Simulation summary

When ordered HgSe0.75S0.25 [P-43m] is calculated with LDA, the energy of mixing ΔE_mix (reference states: HgS and HgSe, both in space group F-43m) is 3.304 meV/atom.